Simulation summary

We ran PET-OMat (a learned potential that was trained on PBE), at its own relaxed structure and not DFT's on Heusler Ru2TiSi and found that its V/N is 13.5 Å³/atom.